Calculated properties

ωB97M-V//ωB97X-D3(BJ) gives gaseous NbMe (name: methylniobium) a Nb 5s character of the vertically ionized orbital of 64 %, a Nb 4d character of the vertically ionized orbital of 31 % and a root-mean-square orbital radius r_rms of the electron removed by vertical ionization of 1.9 Å.